## WSeTe (space group R3m), 2D form, layer count 4
PBE+rVV10L results
remark: doubtful
electron affinity: 3.23 eV

## Mo2CB (space group R-3m), neutral B vacancy, 28-atom cell, from the pure elements
PET-OMat-S (machine-learned potential) results
formation energy: -0.26 eV